CH3CH(CH3)CH3 on Si-terminated tetragonal WSi2(112)
functional: rev-vdW-DF2
C-C bond length within the adsorbate: 1.53 Å

W(C2H5)F3 adsorbed on W(110)
functional: rev-vdW-DF2
C-C bond length within the adsorbate: 1.53 Å
longest W-F bond length within the adsorbate: 2.08 Å

CH3CH2CH3 adsorbed on N/Ti-terminated TiN(100)
functional: rev-vdW-DF2
C-C bond length within the adsorbate: 1.52 Å

CH3CH2CH3* on the Si-terminated hexagonal MoSi2(10-11) surface
functional: rev-vdW-DF2
C-C bond length within the adsorbate: 1.53 Å

Al(Me-amd)(CH3) adsorbed on Rh(111), Me-amd: N,N'-dimethylacetamidinate
functional: rev-vdW-DF2
C-C bond length within the adsorbate: 1.51 Å

Mo(C2H5)F adsorbed on the Mo(110) surface
functional: rev-vdW-DF2
C-C bond length within the adsorbate: 1.53 Å
Mo-F bond length within the adsorbate: 2.04 Å

CH3CH2CH2CH3 adsorbed on Al/Rh-terminated RhAl(110)
functional: rev-vdW-DF2
C-C bond length within the adsorbate: 1.52 Å